Formula  Symmetry  System  Method  Remark  Result
lithium silver fluoride (LiAg$_4$F$_5$)  P3m1, No. 156  -  HSE  -  calculated E$_g$^dir 0.65 eV
dysprosium iridium boride (Dy$_3$Ir$_7$B$_2$)  R$\bar{3}$m, No. 166  -  r²SCAN  -  density 16.45 g/cm³; signed distance to the hull of all other phases (positive above) 31 meV per atom; DOS at the Fermi level 0.84 per eV per atom
zinc-blende GeSi  F-43m  -  r2SCAN0  -  net magnetization 0.00 Bohr magnetons per atom
radium bismuth molybdenum oxide (RaBi$_2$Mo$_4$O$_{16}$)  C2/c, No. 15  -  HSE  -  calculated energy gap 3.93 eV
zinc manganese sulfide (ZnMnS$_2$)  P3m1, No. 156  (11$\bar{2}$0) facet  r²SCAN  -  γ$_{surf}$ 0.54 J/m^2
NaHgAsO$_4$  Cmcm, No. 63  -  HSE  -  calculated energy gap 2.95 eV
Ca3Co2O7  Cmc21  -  r2SCANh  -  calculated energy gap 1.59 eV
CaF2-type PtGa$_2$  -  -  r²SCAN  -  relative energy of the rutile phase 173 meV per atom
Hg2ZnTeSe2  Cmc21  (110) surface  r2SCAN+rVV10  -  γ$_{surf}$ 0.31 J/m^2
FeNi$_3$Al$_2$ intermetallic  P$\bar{3}$m1, No. 164  -  r²SCAN  -  calculated energy gap 0.00 eV
scandium selenide (ScSe$_5$)  Cmcm, No. 63  -  r²SCAN  -  net magnetization 0.00 Bohr magnetons per atom
NbSi  Pnma  -  r²SCAN  -  calculated energy gap 0.00 eV
Cu$_2$NiTeO$_6$  I2$_1$2$_1$2$_1$, No. 24  -  r2SCAN+U+rVV10  -  atomic volume 10.8 Å^3/atom
AgZn2InSe4  I-42m  -  r2SCAN+rVV10  -  E$_{form}$ -0.65 eV/atom
SrCaP2  P-62m  -  the RPA on the bulk modulus (on r2SCAN's orbitals)  -  RPA bulk modulus 54.4 GPa
Mg$_2$AlSbN$_4$  Pmn2$_1$, No. 31  -  the RPA on the volume (on r2SCAN's orbitals)  -  volume in the random-phase approximation 12.59 Å^3/atom
Ti$_3$SbN  Pm$\bar{3}$m, No. 221  -  r²SCAN  -  density 6.26 g/cm³; signed distance to the hull of all other phases (positive above) 149 meV per atom; E$_{coh}$ 5.26 eV/atom; DOS at the Fermi level 0.67 per eV per atom
FeS$_2$Cl$_5$  P1, No. 1  -  r²SCAN  -  E$_{form}$ -0.62 eV/atom
InAsTe$_3$  R3m, No. 160  -  optB86b-vdW  -  E$_{form}$ -0.12 eV/atom
nickel oxide (Ni$_7$O$_8$)  Fm$\bar{3}$m, No. 225  (2 1 0) facet  r2SCAN+U  may be polar  γ$_{surf}$ 1.76 J/m^2
Y$_2$Si$_3$O$_3$N$_4$  P$\bar{4}$2$_1$m, No. 113  -  HSE  -  calculated E$_g$^dir 4.80 eV
manganese indium oxide (Mn$_2$In$_2$O$_7$)  Fd$\bar{3}$m, No. 227  -  PBEsol+DMFT at 600 K, paramagnetic  -  max. local √⟨m_z²⟩ (DMFT) 3.18 μB; maximum persistent local magnetic moment along one axis in the paramagnetic state (DMFT) 2.97 μB; calculated energy gap of the paramagnetic state from dynamical mean-field theory 2.16 eV
Fe$_3$Co$_7$ intermetallic  P4/mmm, No. 123  -  r²SCAN  -  net magnetization 2.18 Bohr magnetons per atom
TcNi intermetallic  P4/mmm, No. 123  -  r²SCAN  -  maximum local moment m$_{max}$ 0.46 μB; μ_0M_s 0.26 T; Fermi-level spin polarization magnitude 38 %; FM stabilisation energy against the most favourable competing order 13 meV per magnetic atom